Simulation summary

[r2SCAN meta-GGA] (110) Sc2PdCu2 surface in I4/mmm, 11.6 Å thick film: mean nearest-neighbour (NN) spacing = 2.630 Å, slab thickness between the outermost nuclei = 9.508 Å, minimum interatomic distance = 2.511 Å
[r2SCAN meta-GGA] (010) Sr5AgO6 surface in C2/m, 10.5 Å thick film: mean nearest-neighbour (NN) spacing = 2.363 Å, slab thickness between the outermost nuclei = 8.636 Å, minimum interatomic distance = 2.217 Å